With DFT (PBEsol), we obtain for Y5HfP6 (C2/m) an average DOS within approximately ±0.4 eV of the Fermi level of 0.192 states/eV per atom.
Calculations on Ti3NbAl12 (Im-3m) with OFR2 yield an average DOS within approximately ±0.4 eV of the Fermi level of 0.564 states/eV per atom and an energy of mixing ΔE_mix (reference states: TiAl3 and NbAl3, both in space group Pm-3m) of 0.657 meV per atom.
Calculations on Co6CuAg2Al6 (Fmmm) with BEEF-vdW yield an average DOS within approximately ±0.4 eV of the Fermi level of 0.700 states/eV per atom, a spin polarization around the Fermi energy of -47.63 % and a maximum spin magnetic moment on a single atom of 1.210 μB.
With DFT (r2SCAN), we obtain for Pd13B2 (P-1) an average DOS within approximately ±0.4 eV of the Fermi level of 0.941 states/eV per atom.
Calculations on a free-standing 2D crystal of InSbTe2 with hybrid DFT (HSE06) (remark: doubtful) yield an average DOS within approximately ±0.4 eV of the Fermi level of 0.259 states/eV per atom.
With hybrid DFT (HSE06), we obtain for LaHfNbN3 (P21/m) an average DOS within approximately ±0.4 eV of the Fermi level of 0.250 states/eV per atom.
Calculations on SnGe11 (Cm) with HISS yield an average DOS within approximately ±0.4 eV of the Fermi level of 0.006 states/eV per atom.
Calculations on substitutional platinum on the palladium site (Pt_Pd) (11-fold site) in ZrPd6Si4 (P-6m2) (1 in 36) with HISS yield an average DOS within approximately ±0.4 eV of the Fermi level of 0.288 states/eV per atom.